Simulation summary

According to full matrix elements in PBEsol, on HSE06's bands, BeP2 in P21 (carriers: electrons) has an electron mobility from full matrix elements of 550 cm²/(V s). According to r2SCAN+rVV10 with the gap of HSE06, with independent particles, Mg$_2$Ga$_2$TeSeBr$_4$ in No. 160 (gap: HSE06, wavelength: 193, period: 100, width: 30, height: 150) has a film's refractive index n at 193 nm of 2.02 and a film's extinction coefficient k at 193 nm of 1.21. According to r2SCAN, the (0001) surface of ScSiTe3 in R-3 has a surface energy of 0.03 J/m². According to r2SCAN+rVV10, IrSiS in No. 14 has a calculated band gap of 1.31 eV.